First-principles data

binary-encounter-Bethe (BEB) theory on Hartree-Fock orbitals with an ωB97M-V threshold gives gaseous HfCl2(NMe2) (name: dichloro(dimethylamido)hafnium) (remark: not checked against measurements; Hartree-Fock's electronic state may differ from DFT's) a total electron-impact ionization cross section at 50 eV of 16.9 Å², a total electron-impact ionization cross section at 70 eV of 17.8 Å², a total electron-impact ionization cross section at 100 eV of 17.2 Å², a total electron-impact ionization cross section at 200 eV of 13.5 Å², a total electron-impact ionization cross section at 500 eV of 7.88 Å² and a total electron-impact ionization cross section at 1000 eV of 4.76 Å².
r²SCAN predicts that Al substituting for Ni at the coincidence interface of NiAl(110) with bcc Ta(110) (interfacial area of 0.70 nm² per antisite, 2:3 surface-cell matching, rotated 0°, strains of 0.1% and 0.1% applied to Ta) (remark: not checked against measurements; an idealized interface, with no sites tried inside the Ta) has a solute segregation energy to the energetically preferred site from a substitutional site in bulk NiAl (negative if bound) of -0.43 eV.
r²SCAN gives Zn on Ga's site in beta-Ga2O3 [C2/m] (in its lowest form at each charge) (remark: not checked against measurements) an Ω_rel for q = -1 with EF at the valence-band maximum of 4.0 Å³, a relaxation volume in charge state -1 with the Fermi level at the conduction band minimum of -3.2 Å³, a dE_f/dε_∥ ((001) biaxial strain, tension positive, charge state -1, EF = E_VBM) of -70 meV/% and a first derivative of the defect formation energy with respect to tensile strain, [100] uniaxial stress, q = -1, Fermi level pinned at the top of the valence band of -17 meV/%.
r²SCAN predicts that a suspended (100)-oriented film, 1.95 nm in thickness, of IrAl [Pm-3m] (13-atomic-layer slab, Al termination on both surfaces, 300 K, current ∥ [010], atomic-sphere projection) (remark: the relaxation wasn't fully converged; magnetic here, unlike the bulk, perhaps spuriously) has a fraction of the ballistic conductance carried by layer 7 from the top (Al) of 0.7 %.
B3LYP-D4/C-PCM with no outer waters predicts that aqueous [Hg(OH)(H2O)2]⁺ (distorted T-shaped, singlet) has a max. harmonic vib. freq. of 3834 cm-1.
HSE06 on r2SCAN geometries predicts that a Zn atom (bonded to 4 O at 1.89 to 2.05 Å) (the higher in coupling of 2 such) in amorphous Ga-Zn-O with Ga:Zn = 1:2 (defect-free, melt-quenched sample 1) (remark: such values missed their lab check; a learned potential made the glass; the sign means little, as η is near 1) has a ⁶⁷Zn NQCC (C_Q) of -28.0 MHz.
PBEsol ΔSCF on r2SCAN+rVV10 geometries predicts that a B atom (bonded to 3 Cl, and to Ni of the surface) of intact adsorbed BCl3 on bare NiAl(110) (coverage 1.08 per nm²) (remark: not checked against measurements) has a ΔBE(B 1s) vs. B bonded to 3 Cl in gas-phase BCl3, after adding the work function Φ of the adsorbate-free surface of -3.69 eV.
PBE0-D3(BJ)//ωB97X-D3(BJ) gives the gas-phase dissociative electron attachment e⁻ + TiCl4(NMe3) → TiCl3(NMe3)⁻ + Cl (remark: not checked against measurements) an Eth (thermochemical, 0 K) of 1.61 eV.
r2SCAN + Landauer transport gives Co at the Σ11 (113)[1-10] symmetric tilt grain boundary in fcc Rh (substituting for Rh, 2.78 solute atoms per nm²) (remark: this method missed its lab check on pure metals' clean boundaries; what a magnetic solute adds depends strongly on the functional; may not be converged) an excess specific resistance relative to the clean boundary of 0.076 fΩ m², an areal resistance of 0.270 fΩ m², a mean electron reflection probability of 39.0 % and a specific Landauer conductance (per unit area) of 1.441 ×10¹⁵ S/m².
transition-state theory on HSE06-D3(BJ)//r2SCAN+rVV10 (no better than guessing on published processes) gives the initial uptake of PCl3 with no inhibitor on bare Si(100), with buckled dimers (p(2×2)) versus amorphous Si2N2O with 1.7 NH2, 3.4 OH and 3.4 NH per nm² (under 10 Pa of precursor) (remark: r2SCAN+rVV10 missed its lab check on sticking probabilities; first steps on ideal surfaces, not a film's selectivity; one patch of a glass that a learned potential made; the slab has a lower form; this approach missed its lab check on selectivity; uptake on Si2N2O may be too high; uptake on bare Si may be too high) a log10 of the ratio of the uptake rate on bare Si to that on Si2N2O at 400 °C of 8.8, a log10 of the ratio of the uptake rate on bare Si to that on Si2N2O at 500 °C of 8.2 and a log10 of the ratio of the uptake rate on bare Si to that on Si2N2O at 600 °C of 7.8.
DD-PBE0 + transition-state theory with r2SCAN prefactors predicts that H_i in a-In-Ga-Zn-O (In:Ga:Zn = 5:1:3) (model 1 (168 atoms/cell)) (remark: a learned potential made the glass; the activation energy is too high, to judge by measurements) has an Arrhenius activation energy of the defect diffusivity (q = +1, 100–400 °C) of 1.15 eV and a lg(D0 / cm² s⁻¹), charge state +1, Arrhenius fit over 100–400 °C of -1.5.
transition-state theory on r2SCAN+rVV10 gives MoCl5 adsorbed on a full inhibitor layer of acetic acid (bound by AcOH + NH2* → C2H3O2* + NH3; 4.3 per nm²) on amorphous Si3N4 film surface with NH2 and NH site densities of 4.3 and 4.3 nm⁻², respectively (cell footprint 1.16 nm²) (remark: not checked against measurements; one patch of a glass that a learned potential made; the slab has a lower form; with estimated vibrations) a molecular desorption activation energy from the local Arrhenius slope at 400 °C of 0.81 eV, a lg(A/s⁻¹) for desorption of the undissociated molecule, T = 400 °C of 19.1, a common logarithm of k_des in s⁻¹ for the molecularly adsorbed species leaving intact at 250 °C of 11.2 and a common logarithm of k_des in s⁻¹ for the molecularly adsorbed species leaving intact at 400 °C of 13.0.